First-principles data

hydroxyl-covered monoclinic HfO2(-111) with OH densities of 2.3 nm⁻² (terminal) and 2.3 nm⁻² (bridging), Hf atom (in C7H12HfNO; bonded to O, N and 5 C, and to 2 O of the surface) of the adsorbed product of the step O-Hf(C5H5)(NMe2)2* + H2O → O-Hf(C5H5)(NMe2)(OH)* + HNMe2 (earlier: HfCp(NMe2)3 binds at O-H and loses NMe2 as HNMe2), coverage = 0.76/nm2; PBEsol ΔSCF on r²SCAN+rVV10 geometries (remark: not checked against measurements; the product may have lower forms; less sure for a transition metal in a compound); Hf 4f7/2 core-level shift relative to Hf bonded to 3 N and 5 C in gas-phase HfCp(NMe2)3 0.74 eV